First-principles data

cubic Ru [Fm-3m], in hydrostatic tension; DFT-r2SCAN (remark: run without spin, though a magnetic state lies lower at the highest stress; past the first instability in r2SCAN); min. Ru-Ru distance at max. stress (neighbors defined at zero strain) 3.05 Å; largest separation of initially neighboring ruthenium atoms at the highest stress reached 3.05 Å